Calculated properties

* La₂ScCrS₆ [P2₁/c]: HSE calculated band-gap energy 2.04 eV
* BaNiF6 [R-3m]: HSE calculated band-gap energy 4.07 eV
* Y₃Zn₄Sn₄ [Immm]: r²SCAN calculated band-gap energy 0.00 eV
* K₂Mn₃F₈ [C2/m]: HSE calculated band-gap energy 4.34 eV
* LiSr₂Nb₃O₁₀ [C2]: r²SCAN calculated band-gap energy 2.04 eV
* CaLaF₅ [C2/c]: HSE calculated band-gap energy 9.03 eV
* PuBr₂F [P6₃/mmc]: HSE calculated band-gap energy 3.22 eV
* ordered Mg₀.₇₅Cd₀.₂₅S [P4̄3m]: HSE calculated band-gap energy 3.77 eV
* Th(AsO4)Br [C2/m]: HSE calculated band-gap energy 4.44 eV
* Hf₄Sb₂AsP [P3̄m1]: r²SCAN calculated band-gap energy 0.00 eV
* Na₂ErYSe₄ [P2/m]: r2SCAN+rVV10 (remark: 4f levels left out) calculated band-gap energy 2.21 eV
* RbAg₂InBr₆ [R3]: HSE calculated band-gap energy 2.33 eV
* Ba₃LaSn₂O₉ [P3̄m1]: HSE calculated band-gap energy 0.00 eV
* SrCu₂F₆ [C2/m]: HSE calculated band-gap energy 4.90 eV
* Y₅RuRh₄ [P4/mmm]: r²SCAN calculated band-gap energy 0.00 eV
* C₃H₁₂BN [R3m]: HSE calculated band-gap energy 7.99 eV
* Cs₂MnAuBr₆ [I4/mmm]: r2SCAN+U+rVV10 calculated band-gap energy 0.45 eV
* Ca₂PaPuN₄ [P2/m]: HSE calculated band-gap energy 0.00 eV
* BiAlOsO₆ [P312]: HSE calculated band-gap energy 0.68 eV
* Li₃UTe₄ [P2/c]: r2SCAN+rVV10 calculated band-gap energy 0.53 eV
* HfNH [F-43m]: HSE calculated band-gap energy 3.02 eV
* Sb2XeF14 [P-1]: HSE calculated band-gap energy 4.45 eV
* Sr₂RhSn₈ [P4/mmm]: r²SCAN calculated band-gap energy 0.00 eV
* La₈AgSn₂ [C2/m]: r²SCAN calculated band-gap energy 0.00 eV
* CaMg₃₀MnO₃₂ [P4/mmm]: r2SCAN+U calculated band-gap energy 2.97 eV
* YAu₃F₁₂ [R3̄c]: r²SCAN calculated band-gap energy 2.61 eV
* BSeF [R3m]: r2SCAN+rVV10 calculated band-gap energy 3.45 eV
* LaFe2SiP [I4mm]: HSE calculated band-gap energy 0.00 eV
* Fr2Al2As2O7 [Imm2]: HSE calculated band-gap energy 4.76 eV
* Ta₄Ru₂N [Fd3̄m]: r²SCAN calculated band-gap energy 0.00 eV
* C12H9CoO4 [C2/c]: r2SCAN+rVV10 calculated band-gap energy 2.73 eV
* Co₂PdRhO₆ [R3]: HSE calculated band-gap energy 1.79 eV